1. Heusler Co2FeGe [Fm-3m]: PBE magnetoelastic coupling |b| in PBE 16.30 MJ/m³